Calculated properties

tetragonal Bi2 Pt1 Ti4 (I4/mcm, tetragonal); r²SCAN; 3d-projected local density of states at the Fermi level per eV per titanium atom 0.79; 5d-projected local density of states at the Fermi level per eV per platinum atom 0.23; 6s-projected local density of states at the Fermi level per eV per bismuth atom 0.006; 6p-projected local density of states at the Fermi level per eV per bismuth atom 0.088
orthorhombic Al3 Ti2 (Fdd2, orthorhombic); r²SCAN (remark: metallic, and in good metals electrons carry most of the heat); electron thermal conductivity ke at room temperature (WF law) 25 W/(m K); bulk modulus divided by modulus of rigidity 1.46; longitudinal speed of sound 7.84 km s⁻¹; speed of sound (transverse waves) 4.69 km s⁻¹; average speed of sound 5.19 km s⁻¹; ΘD 614 K; minimum lattice thermal conductivity 1.5 W/(m K)
SrPdZrS3 (P21/m); r²SCAN; Drude plasma frequency 0.73 eV; Fermi velocity vF (rms) 1.92 ×10⁵ m/s; ρλ 197 ×10⁻¹⁶ Ω m²; minimum plasma energy ħω_p 0.55 eV; maximum plasma energy ħω_p 0.83 eV; ρλ product along the best axis 142 ×10⁻¹⁶ Ω m²
orthorhombic Ba1 Cu1 Ge1 Si2 Sr1 (Fmmm, orthorhombic); r²SCAN; real part of the relative permittivity at 633 nm 9.4; dielectric loss factor ε″ at 633 nm wavelength 13
tetragonal Fe1 Mn1 Ni6 (P4/mmm, tetragonal); r²SCAN (remark: metallic, and in good metals electrons carry most of the heat); carrier thermal conductivity LσT at room temperature calculated with PBEsol 240 W/(m K); bulk modulus divided by modulus of rigidity 1.91; longitudinal speed of sound 6.26 km s⁻¹; speed of sound (transverse waves) 3.48 km s⁻¹; average speed of sound 3.87 km s⁻¹; ΘD 518 K; minimum lattice thermal conductivity 1.5 W/(m K)
TlHgAuS2 (P2/c); r²SCAN+rVV10; minimum Au–S interatomic distance 2.32 Å; minimum Hg–S interatomic distance 2.59 Å; minimum Tl–S interatomic distance 3.10 Å
VCr2 (I4/mmm); r²SCAN; CIE 1976 lightness 80; color coordinate a* -2; b* 0.00; C*ab 2
Rb2Co3AcF12 (R-3); r²SCAN+U; volume 15 A^3/atom
monoclinic Mn2 Sb1 Se6 Tl3 (C2/m, monoclinic); r²SCAN+rVV10; manganese site moment 4.15 μB
tetragonal Ga3 Pd4 Sn1 Sr2 (P4̄m2, tetragonal); r²SCAN; bulk modulus B0 85 GPa
YPd5Ge (P4/mmm); r²SCAN; ρλ along the worst axis 31.8 ×10⁻¹⁶ Ω m²
rhombohedral Co1 Cu1 Ni2 Sc4 (R3̄m, rhombohedral); r²SCAN; logarithmic derivative of the magnetic moment with respect to volume 2.41; modulus of hydrostatic compression 104 GPa
tetragonal Cr2 Pt9 Zn1 (P4/mmm, tetragonal); r²SCAN; minimum Cr–Pt interatomic distance 2.75 Å; distance between nearest platinum atoms 2.75 Å; minimum Pt–Zn interatomic distance 2.76 Å
orthorhombic Ba1 Li1 Np1 Te3 (Cmcm, orthorhombic); r²SCAN+rVV10 shifted to the HSE06 gap; calculated onset–gap separation (E_onset − E_gap) 0.26 eV; absorption threshold for vertical transitions at α = 10 μm⁻¹ 2.86 eV; α_direct at λ = 589 nm 4.9 per μm; ideal solar conversion efficiency of a 0.5 micron thick PV cell without phonon-assisted absorption 25.1 %
tetragonal Mn1 Se1 Te4 Zn4 (I4̄, tetragonal); HSE06; calculated energy gap 2.4 eV
orthorhombic Ca5 Ge2 P1 (Pbam, orthorhombic); r²SCAN; Bader partial charge averaged over Ca sites 1.36 e; Bader partial charge averaged over Ge sites -2.30 e; Bader partial charge averaged over P sites -2.18 e